Simulation summary

| Formula | Symmetry | Theory | Remark | Result |
|---|---|---|---|---|
| Ba2Nb4O7 | I4/mmm | r2SCAN meta-GGA | - | mean surface energy of the equilibrium shape 0.94 J/m²; share of the equilibrium shape on its main form of face 51 %; flatness of the equilibrium shape 1.93; elongation of the equilibrium shape 1; sphericity of the equilibrium shape 0.80; formation energy of a 5 nm particle -2.566 eV per atom |
| Rh7PdZn6Te | P3m1 | r2SCAN meta-GGA | the magnetic order is undecided | net magnetic moment 0.00 μB per atom |
| Ti29O14N21 | R-3 | r2SCAN meta-GGA | - | share of the equilibrium shape on its main form of face 52 %; flatness of the equilibrium shape 2.59; elongation of the equilibrium shape 1; sphericity of the equilibrium shape 0.73; formation energy of a 5 nm particle -2.260 eV per atom |
| La31IrO48 (0001) | R-3 | r2SCAN meta-GGA | - | surface energy 0.78 J/m² |